hexagonal Cs5Tl9 (No. 189)
functional: r2SCAN meta-GGA
nearest-neighbour Tl–Tl distance: 3.11 Å
Cs–Tl nearest-neighbor distance: 3.94 Å

orthorhombic NaSeF5 (No. 62)
functional: r2SCAN meta-GGA
Se–F nearest-neighbor distance: 1.74 Å
Na–F nearest-neighbor distance: 2.27 Å

monoclinic La2Nb2N3 (No. 12)
functional: r2SCAN meta-GGA
Nb–N nearest-neighbor distance: 2.10 Å
La–N nearest-neighbor distance: 2.52 Å

SrPtSb-type BaPtAs
functional: r2SCAN+rVV10
Pt–As nearest-neighbor distance: 2.49 Å
Ba–Pt nearest-neighbor distance: 3.45 Å

tetragonal ScHfPd6 (No. 123)
functional: r2SCAN meta-GGA
Hf–Pd nearest-neighbor distance: 2.80 Å
nearest-neighbour Pd–Pd distance: 2.80 Å
Sc–Pd nearest-neighbor distance: 2.81 Å

Y2W2O7(TeO3)2 (P-1)
functional: r2SCAN meta-GGA
W–O nearest-neighbor distance: 1.74 Å
Te–O nearest-neighbor distance: 1.85 Å
Y–O nearest-neighbor distance: 2.26 Å

orthorhombic Rh2Pd3Pt3 (No. 47)
functional: r2SCAN meta-GGA
nearest-neighbour Pd–Pd distance: 2.75 Å
Pd–Pt nearest-neighbor distance: 2.75 Å
Rh–Pt nearest-neighbor distance: 2.75 Å

hexagonal Er5Si3C (No. 193)
functional: r2SCAN meta-GGA
Er–C nearest-neighbor distance: 2.43 Å
Er–Si nearest-neighbor distance: 2.97 Å